formula & system & functional & remark & lowest principal value of the force dipole tensor at defect charge q = +1, Fermi level at the top of the valence band (positive when it dilates the crystal) [eV] & elastic dipole tensor, middle principal component, q = +1, E_F at VBM, positive if the defect expands the lattice [eV] & largest principal elastic dipole component, q = +1, Fermi level referenced to and set at the VBM (positive sign for lattice dilation) [eV] \\
\hline
3C-silicon carbide & interstitial P, in the lowest form on its migration path & DFT (PBEsol) & a rival form or path lies close; not checked against measurements & 26.7 & 29.2 & 44.0 \\
m-hafnium oxide & Hf-site Re, in its lowest form at each charge & HSE06 hybrid DFT & the supercell may bias an open shell's anisotropy; not checked against measurements & -9.8 & -7.1 & -4.7 \\